{"compound": "magnesia (MgO)", "system": "phosphorus replacing oxygen (P_O)", "method": "DD-RSH-CAM", "closest phosphorus–oxygen distance, charge state +7 [Å]": 1.52, "magnitude of the P displacement from its lattice site for defect charge +7 [Å]": 1.58}